Task: estimate the strained cells' levels (r²SCAN, without spin-orbit coupling) result for ordered Mg0.5Cd0.5Sb in P212121 (temperature: 300, bands: hse06, carriers: electrons, doping: 19).
Answer: conduction-band deformation potential 1.4 eV

Q: What does strained cells' levels (r²SCAN, without spin-orbit coupling) give for intermetallic Sr3LaBi3 in R3c (temperature: 600, bands: hse06, carriers: electrons, doping: 19)?
A: The conduction-band deformation potential is 2.4 eV.

Task: estimate the strained cells' levels (r²SCAN, without spin-orbit coupling) result for KGeSb in Pnma.
Answer: conduction-band deformation potential 1.5 eV

Q: What does strained cells' levels (r²SCAN, without spin-orbit coupling) give for ordered W0.5Mo0.5Te0.5Se1.5 in Pmn21 (temperature: 600, bands: hse06, carriers: electrons, doping: 19)?
A: The conduction-band deformation potential is 1.2 eV.